DFT results

PBE0-1/3 predicts that a neutral F vacancy defect (6-fold site) in LaF₂I in R-3m (supercell of 32 atoms) (remark: doubtful) has a theoretical widest gap near the Fermi level of 2.767 eV. r²SCAN predicts that a Sc atom occupying a Ti lattice site in TiPtCu₄ in F-43m (sublattice concentration 1/4) has a lattice constant a of 6.749 Å, a mean distance from the doped site to its 16 nearest neighbours of 2.855 Å and a change in volume per atom of 1.276 %. HSE gives Fe₈RuSi₁₅ in I4mm a density of states within about 0.4 eV of the Fermi level of 0.181 states/eV per atom. MACE-MPA-0 (machine-learned potential) gives a neutral P vacancy (next to 3 Hf and 6 Rh) in HfRhP in P31m (27-atom cell, from the pure elements) a formation energy of 1.29 eV. HSEsol+SOC gives the (100) facet of Ir₂PdSi₂ in P4/mbm (film thickness 7.0 Å) a work function of 5.10 eV. HSE predicts that a (0001)-oriented film of Pt₃Zn₂ (thickness ≈ 11 Å, indexed as {111} in the underlying cubic cell) (remark: doubtful) has a work function of 5.09 eV. r²SCAN predicts that HfZr₂TiO₈ in C222 has a formation energy of -3.68 eV/atom. DFT-LDA predicts that Ba₃SrAu₆ in Amm2 (remark: doubtful: it includes the strain energy of another functional's geometry) has an energy of mixing from Ba2Au3 and Sr2Au3 in the Cmcm structure of 20.20 meV/atom. HSE gives a Bi atom occupying a Pt lattice site in Sr₂TiPtO₆ in I4/m (sublattice concentration 1/4) (remark: doubtful) a net spin moment of the cell of 0.500 μB and a largest spin moment on one atom of 0.094 μB. r²SCAN predicts that N substituting for O in K2LaO6I in Fm-3m (16.7% N) has a lattice constant a of 8.567 Å, a mean distance from the doped site to its nearest neighbour of 1.945 Å and a change in volume per atom of 2.562 %. optB88-vdW gives the (001) facet of Sc₃As₂Se in Immm (film thickness 11.5 Å) a density of states within about 0.2 eV of the Fermi level of 0.533 states/eV per atom. HSE predicts that IrAg₂CuAl₄ in P3m1 has a density of states within about 0.4 eV of the Fermi level of 0.211 states/eV per atom.